DFT results

With DFT (PBEsol), we obtain for NbIr in P4/mmm, tetragonal a formation energy of -0.53 eV per atom.